compound, space group, functional, V/N [Å^3/atom]
VMnCo3Sn, P-3m1, r²SCAN, 12.9